DFT results

1. second transition state in the aqueous cleavage of the Si-Si bond of Si(OH)-Si across the dimer of a nine-atom cage cut from Si(100) and capped with H (a cluster model of silicon) by HF2⁻, 3 further explicit waters, etchant at 1 mol/L, associative path; at this point: Si-Si breaks: B3LYP-D4/C-PCM Si–Si(leaving group) distance 3.210 Å, unsigned wavenumber of the imaginary mode 47 cm^-1
2. ligand redistribution MoO2Br2(g) + BCl3(g) → MoO2BrCl(g) + BBrCl2(g): CCSD(T)//ωB97X-D3(BJ) (remark: not checked against measurements) ΔHr(T = 298 K) 16.7 kJ/mol
3. loss of one H atom from adsorbed Rh(CH2CHCH2)(CO)2 to the Al/Rh-terminated RhAl(110) surface, leaving Rh(CH2CHCH)(CO)2* and H*: optB88-vdW//rev-vdW-DF2 (remark: the same calculation in rev-vdW-DF2 missed its lab check) ETS − EIS, with the adsorbed reactant as initial state 1.19 eV, ETS − E(gas-phase reactant) -1.70 eV
4. [Al(HSO3)(OH)(H2O)4]⁺ cation in water, octahedral, singlet, ligand bound by 1 O, protonated at O; ligand, in any protonation state: sulfite: ωB97M-V/SMD//B3LYP-D4 with no outer waters partial charge on Al from IAO population analysis 1.47 e, intrinsic atomic orbital (IAO) charge of the HSO3 ligand -0.71 e, IAO fragment charge of the hydroxido ligand -0.52 e, mean net charge per inner-sphere water molecule in the intrinsic atomic orbital basis 0.19 e, most positive H atomic charge (IAO) 0.452 e
5. an isolated pair of neutral B and Tl atoms, lowest electronic state found, relative to the separate atoms: scalar-relativistic MP2 (remark: not checked against measurements) V(r = 0.2 Å) 6431.2 eV, V(r = 0.3 Å) 2632.9 eV, V(r = 0.35 Å) 1792.0 eV, V(r = 0.4 Å) 1256.7 eV, V(r = 0.45 Å) 909.4 eV, V(r = 0.5 Å) 676.8 eV
6. rutile SnO2, C dopant on an O site, charge +4, atom: O with 1 C at 1.43 Å and 2 Sn at 2.10 to 2.29 Å, 1.4 Å from the defect: r2SCAN meta-GGA (remark: metastable, as the same atoms form a lower defect; a lower, rearranged state exists) net Bader charge on O in the ground state -1.21 e, O Bader charge variation ΔQ with respect to the perfect lattice 0.08 e
7. single gas-phase pair of neutral Nb and Cd atoms, lowest electronic state found, spin-unrestricted: scalar-relativistic ωB97M-V (remark: unlike r2SCAN's) excess of α over β electrons at an interatomic distance of 0.3 Å 3, excess of α over β electrons at an interatomic distance of 0.8 Å 3
8. BH(ads) on Pt(111), 1.29 nm² cell: RPBE//rev-vdW-DF2 (remark: the surface itself rearranges) adlayer formation energy per adsorbate at 17.1/nm², with gaseous BH3 and H2 as reference states -1.12 eV